Simulation summary

| formula | symmetry | theory | result |
|---|---|---|---|
| LiSr3AlSb2Se2 | P21/c, monoclinic | r²SCAN+rVV10 | calculated least direct gap 1.09 eV |
| Na2BaTh2N4 | R-3m | hybrid DFT (HSE06) | calculated least direct gap 1.62 eV; calculated band gap with spin-orbit coupling 1.32 eV |
| Ba5Hf3O10(O2) | P2/m, monoclinic | hybrid DFT (HSE06) | calculated least direct gap 4.35 eV |
| Al2V4O13 | C2/m | hybrid DFT (HSE06) | calculated least direct gap 2.53 eV; density 3.54 g/cm³; energy above competing phases 37 meV/atom |
| Cs3Ga13As10 | R-3, rhombohedral | hybrid DFT (HSE06) | calculated least direct gap 0.76 eV |
| Rb2Bi6O3S6Cl2 | P-1, triclinic | hybrid DFT (HSE06) | calculated least direct gap 1.37 eV |
| Mg10Ni3O16 | Pmmn, orthorhombic | hybrid DFT (HSE06) | calculated least direct gap 2.82 eV; density 3.96 g/cm³; energy above competing phases 51 meV/atom |
| Ba3NF3 | P21/m | r²SCANh | calculated least direct gap 2.54 eV; calculated band gap with spin-orbit coupling 2.17 eV; density 5.05 g/cm³; energy above competing phases 41 meV/atom |